DFT results

compound & symmetry & method & average electron effective mass [mₑ] \\
\hline
KCaBiF$_{6}$ & P$\bar{6}$, #174 & DFT (r2SCAN) & 1.70 \\
MnPd$_{3}$O$_{6}$ & Cmmm, #65 & r2SCAN+U & 1.30 \\
AgSc(CO$_{3}$)$_{2}$ & C2/c, #15 & DFT (r2SCAN) & 1.80 \\
Na$_{2}$CdSnCl$_{6}$ & R3, #146 & r2SCAN+rVV10 & 0.87 \\
Cs$_{2}$PbZr$_{3}$O$_{8}$ & R3m, #160 & DFT (r2SCAN) & 0.73 \\
Ba$_{3}$AlAs$_{3}$ & Cmce, #64 & r2SCAN+rVV10 & 0.71 \\
NaFeVS3 & P21/m & DFT (r2SCAN) & 5.00 \\
ZnCr$_{2}$O$_{4}$ & Fd$\bar{3}$m, #227 & r2SCAN+U & 1.20 \\
TlPtH$_{2}$Cl$_{8}$ & C2/m, #12 & r2SCAN+rVV10 & 9.80 \\
Cr$_{2}$TiO$_{5}$ & Cmcm, #63 & r2SCAN+U & 2.40 \\
YCuF$_{5}$ & C2/c, #15 & DFT (r2SCAN) & 27.00 \\
CaAcReO$_{6}$ & P312, #149 & DFT (r2SCAN) & 1.70 \\
PBr$_{5}$ & Pbcm, #57 & r2SCAN+rVV10 & 0.99 \\
Tl$_{3}$LaSm$_{2}$Te$_{6}$ & C2/m, #12 & r2SCAN+rVV10 & 0.65 \\
LiOH·H$_{2}$O & C2/m, #12 & r2SCAN+rVV10 & 0.56 \\
CsTlBr3 & R-3 & r2SCAN+rVV10 & 0.30 \\
FrMgInF6 & Imma & DFT (r2SCAN) & 0.57 \\
BaSr2TiO5 & Immm & DFT (r2SCAN) & 2.40 \\
Cs3Ce2DyS6 & C2/m & r2SCAN+rVV10 & 0.63 \\
MgInAlF6 & P312 & DFT (r2SCAN) & 0.91 \\
Ra3Fe2AmO9 & P-3m1 & r2SCAN+U & 19.00 \\
ThV$_{2}$O$_{6}$(SeO$_{3}$) & Pbcm, #57 & DFT (r2SCAN) & 5.80 \\
EuPSe3 & P21/c & r2SCAN+rVV10 & 1.10 \\
C18H20N8O2Pt & P-1 & r2SCAN+rVV10 & 5.70 \\
BaAu$_{2}$As$_{4}$ & Fddd, #70 & r2SCAN+rVV10 & 0.21 \\
NpHCl$_{5}$ & C2/c, #15 & r2SCAN+rVV10 & 11.00 \\
rhombohedral DyOF & - & DFT (r2SCAN) & 1.30 \\
K$_{2}$PS$_{5}$ & P$\bar{1}$, #2 & r2SCAN+rVV10 & 2.60 \\
CdIn$_{2}$Cl$_{4}$ & Pbam, #55 & r2SCAN+rVV10 & 0.52 \\
pavonite (AgBi$_{3}$S$_{5}$) & - & DFT (r2SCAN) & 0.34 \\
Cu$_{2}$VO$_{5}$ & Pnnm, #58 & DFT (r2SCAN) & 3.90 \\
Ca$_{2}$Ti$_{6}$O$_{11}$N$_{2}$ & Cm, #8 & DFT (r2SCAN) & 1.50 \\